Computed values

Q: What does LDA give for Al$_3$Ga$_2$As$_5$ (R3m, No. 160) (biaxial ε$_∥$ = -4.5%, (10$\bar{1}$0) plane)?
A: The harmonic mean of the directional hole effective masses is 0.146 m₀.

Task: estimate the PET-OMAD-S+D3(BJ) (machine-learned potential) result for ZnHg$_2$Te$_3$ (Imm2, No. 44).
Answer: Hill-averaged shear modulus G$_H$ 13.39 GPa, VRH-averaged elastic modulus E 36.78 GPa, ν$_H$ 0.373, polycrystalline longitudinal elastic wave velocity v$_l$ 2.954 km/s, transverse wave speed c$_T$ in a polycrystalline solid 1.329 km/s and elastic Debye temperature θ$_D$ 142.1 K